Formula  Space group  Method  Vzz at the P nucleus [×10²¹ V/m²]  Asymmetry parameter of the electric field gradient at P
HgNp(PO4)2  C2/m  r2SCAN+U  0.66  0.02